monoclinic Zr2Ti2C3 in C2/m
functional: DFT (PBEsol)
average DOS within approximately ±0.2 eV of the Fermi level: 0.436 states/eV per atom
Voigt–Reuss–Hill shear modulus: 139.2 GPa
VRH-averaged elastic modulus E: 334.9 GPa
polycrystalline Poisson's ratio ν (Hill average): 0.203
isotropic aggregate VP: 8.092 km s⁻¹
shear sound speed (polycrystalline): 4.940 km s⁻¹